Computed values

[HISS] Si3≡Si• dangling bond near the HfSiO₄/Si(001) interface, 0.6 Å into the Si from interface 1, the upper (001) face of Si against HfSiO4, total charge +1, reaction: Si-H + H in a bond of the channel → bare Si + H2 (remark: one path at one site in one model; the H2 is bound to the site; the reactants have a lower arrangement; the same calculation in HSE06 missed its lab check): energy of the initial state relative to the neutral dangling bond alone, H2 in the gas and a hole at the valence edge of Si = -0.70 eV